Computed values

a single Ti adatom on Pd(111) / PBEsol / shortest distance to an Pd atom at the transition state of the lowest-barrier hop: 2.20 Å / saddle-point height over the outermost atom of the clean surface, lowest-energy hopping path: 1.49 Å / atoms-in-molecules (AIM) charge at the saddle point of the minimum-barrier hop: 1.25 e / absolute Hirshfeld spin moment of the adatom at the saddle point of the easiest hop: 0.00 μB